{"compound": "InAgPtSc", "space_group": "F-43m", "method": "PET-MAD-S 1.6 (machine-learned potential)", "lowest Γ-point phonon frequency excluding acoustic modes (imaginary reported as negative) [1/cm]": 81.31}
{"compound": "In8Al2AsPSb8", "space_group": "C222", "method": "PET-OMat-S (machine-learned potential)", "bulk modulus B [GPa]": 42}